Computed values

r2SCAN meta-GGA run on TaNb2Ge2 (P4/mbm), (100) facet, film thickness 10.2 Å finished: surface formation energy = 2.2 J m-2
DFT-LDA run on KBr3 (potassium tribromide) (R-3m), (11-20) facet, film thickness 10.6 Å finished: calculated smallest direct gap = 1.880 eV
r2SCAN meta-GGA run on In2Se5 (I4/m), neutral In vacancy, supercell of 28 atoms, under indium-rich conditions finished: energy of formation = 4.1 eV
HSE06 hybrid DFT run on suredaite (PbSnS3), (010) facet, film thickness 3.9 Å finished: CBM depth below vacuum = 3.5 eV
HSE06 hybrid DFT run on NbNi2Si2 (I4/mmm), (100) surface, 3.6 Å film (remark: doubtful: it includes the strain energy of another functional's geometry) finished: surface formation energy = 2.5 J m-2
DFT (PBEsol) run on BaZrF6 (Cmme), (110) surface, 12.6 Å film finished: CBM depth below vacuum = 2.1 eV
r2SCAN+SOC run on BaAu2Sn (R-3m), (10-10) facet, film thickness 8.2 Å finished: density of states N(E) averaged over approximately E_F ± 0.2 eV = 0.340 states/eV per atom
DFT (PBEsol) run on ZnCdHg2Te4 (Cm) (remark: doubtful: the gap is so narrow that the bands may be inverted) finished: electron effective mass = 0.03 mₑ